Calculated properties

(100)-oriented K4H3F surface (I4/mmm, #139), 13.7 Å thick film by rMS-RPBEl => calculated smallest direct gap 3.331 eV
CoMgIn3 (Pm-3m) by PBEsol => elastic constant C44 0.99 GPa, Poisson's ratio (Hill average) 0.384